Calculations on a 2D sheet of Sb2SSe2 (2L, parallel orientation, Se eclipsing Se) with HSE03 yield an electron affinity of 4.78 eV. Calculations on a 2D sheet of InGaSSe2 with sX-LDA (remark: doubtful) yield an electron affinity of 4.22 eV. Calculations on a 2D sheet of Po3Bi2 (bilayer, parallel stacking, Po above subsurface Po) with HSE06+D3 yield an electron affinity of 4.51 eV. With HISS+SOC, we obtain for a 2D sheet of PbAt2 (bilayer, 180° twist, At on top of Pb) an electron affinity of 4.45 eV. Calculations on a 2D sheet of MgSnSi2O6 (parallel-stacked bilayer, Sn on top of Mg) with MS1 (remark: doubtful) yield an electron affinity of 0.68 eV. With r²SCAN+D3(BJ), we obtain for a 2D sheet of In2SeS (bilayer, 0° twist, S at the hollow site) (remark: doubtful) an electron affinity of 4.36 eV. Calculations on a 2D sheet of GaAlSeS with HISS (remark: doubtful) yield an electron affinity of 3.21 eV. Calculations on a 2D sheet of CaMgSbI (double layer, interlayer rotation 180°, I–I eclipsed across the interface) with HSE06+D3 yield an electron affinity of 3.50 eV. With r²SCAN+D3(BJ), we obtain for a 2D sheet of BSe an electron affinity of 2.87 eV. Calculations on a 2D sheet of SnHgSe2 (bilayer, 0° twist, Se at the hollow site) with EV93 (remark: doubtful) yield an electron affinity of 3.63 eV. Calculations on a 2D sheet of Ag2BrI with SCAN (remark: doubtful) yield an electron affinity of 4.29 eV. With r²SCAN+D4, we obtain for a 2D sheet of Po2Bi2S (double layer, interlayer rotation 180°, Po–Po eclipsed across the interface) an electron affinity of 4.29 eV. With PBE0@PBE, we obtain for a sheet of HfSSe (two layers, parallel, Se over Hf) (remark: doubtful) an electron affinity of 4.37 eV. With DFT (PBEsol), we obtain for a 2D sheet of PbZnSe2 (remark: doubtful) an electron affinity of 2.68 eV. Calculations on a 2D sheet of Sb2S2Te (parallel-stacked bilayer, S on top of Te) with r²SCAN+rVV10 yield an electron affinity of 4.89 eV. Calculations on a sheet of NiO2 with DFT-LDA yield an electron affinity of 7.03 eV. Calculations on a sheet of SiP (two layers, turned 180°, P over a hollow) with DFT (r2SCAN) yield an electron affinity of 4.51 eV. With DFT-LDA, we obtain for a sheet of NbS2H an electron affinity of 4.54 eV. With r²SCAN+D3(BJ), we obtain for a sheet of InGaSe2 (two layers, turned 180°, Se over Se) (remark: doubtful) an electron affinity of 4.07 eV. Calculations on a sheet of PbZnSeTe with HSE06+D3 (remark: doubtful) yield an electron affinity of 4.20 eV. With HISS, we obtain for a 2D sheet of CrSCl (2L, parallel orientation, Cl eclipsing Cl) (remark: doubtful) an electron affinity of 5.68 eV. With r²SCAN+rVV10, we obtain for a 2D sheet of SrH2S2 (parallel-stacked bilayer, H on top of Sr) an electron affinity of 1.26 eV. With rev-vdW-DF2, we obtain for a 2D sheet of GaTeSiAs (2L, parallel orientation, Te eclipsing Te) (remark: doubtful) an electron affinity of 4.67 eV. Calculations on a 2D sheet of SnAt2 (2L, parallel orientation, At eclipsing At) with DFT-LDA yield an electron affinity of 4.12 eV. With HSEsol, we obtain for a 2D sheet of ZrSeHI (remark: doubtful) an electron affinity of 2.42 eV. With HSE12s, we obtain for a 2D sheet of ZnSnO3 (bilayer, 180° twist, O above subsurface O) (remark: doubtful) an electron affinity of 6.08 eV. Calculations on a 2D sheet of GaSe (bilayer, parallel stacking, Se above subsurface Se) with r²SCAN+D3(BJ) yield an electron affinity of 3.78 eV. With HSE06+D3, we obtain for a 2D sheet of Te2As2S (parallel-stacked bilayer, Te on top of S) an electron affinity of 3.87 eV. With TASK, we obtain for a 2D sheet of LaFI2 an electron affinity of 3.14 eV. With mTASK, we obtain for a sheet of SnGeTe2 (two layers, parallel, Sn over Te) (remark: doubtful) an electron affinity of 4.51 eV. With rVV10, we obtain for a 2D sheet of Ca2In2S5 (parallel-stacked bilayer, S on top of In) an electron affinity of 5.23 eV. Calculations on a sheet of VSe2H with DFT-LDA yield an electron affinity of 4.49 eV.